Simulation summary

formula; space group; method; remark; result
Se4 Si3; C2/m, #12; DFT (r2SCAN); -; volume 21.1 Å³/atom
Pb3TeO4I2; Amm2; MS-B86bl; doubtful; hole mass (harmonic mean over directions) 1.262 m_e